Computed values

r2SCAN+rVV10//rev-vdW-DF2 gives titanous fluoride in Pm-3m, #221 (remark: not checked against measurements; open d shells are described poorly without a U) an enthalpy of formation at 298 K from solid Ti and F<sub>2</sub> gas at 1 bar (harmonic approximation) of -3.657 eV per atom. HSE06 on r2SCAN geometries gives an In atom (neighbours O at 2.12, 2.14, 2.15, 2.19 and 2.35 Å; H at 1.75 Å; nearest metal Ga at 2.97 Å; 1.75 Å from the defect) at interstitial H (charge -1; as H on metal; nearest metals In at 1.8 Å, In at 1.9 Å, Ga at 2.8 Å, In at 3.4 Å and Ga at 3.5 Å) in amorphous In-Ga-Zn-O (In:Ga:Zn = 2:1:1) (remark: such values missed their lab check, which had only other elements; a learned potential made the glass; usually not the lowest form at this charge) a nuclear quadrupole interaction constant C_Q(¹¹⁵In) of -226 MHz and an EFG asymmetry parameter η of 0.32. r2SCAN + transition-state theory with r2SCAN vibrations predicts that a vacant Pt site on the Pt-terminated (101) facet of Pt<sub>2</sub>Si in the I4/mmm structure (unreconstructed, termination with the lowest surface energy) (remark: this method missed its lab check on pure metals' adatoms; this ideal face wouldn't be stable in equilibrium) has a log₁₀(D<sub>⊥</sub> / cm² s⁻¹) of the defect at 300 °C, perpendicular to [010] of -12.1. ωB97M-V/SMD//B3LYP-D4 gives the aqueous cleavage of the Ge-Ge bond of Ge(SiH3)2(OH)-GeH3 (a cluster model of SiGe) by HF2⁻ (3 further explicit waters, etchant at 1 mol/L, direct path with no adduct) (remark: this method missed its lab check; in ωB97M-V/SMD it lies below a neighboring minimum, so is no barrier from that side) a ΔG(TS3, H transfer) vs. separated reactants at 25 °C of 122.9 kJ/mol.